hexagonal KMo3S3 [P6_3/m] by r2SCAN+rVV10 -> shortest Mo–S bond length 2.49 Å, shortest K–S bond length 3.36 Å
monoclinic Cs2Np2O7 [C2/m] by r²SCAN -> shortest Np–O bond length 1.83 Å, shortest Cs–O bond length 2.94 Å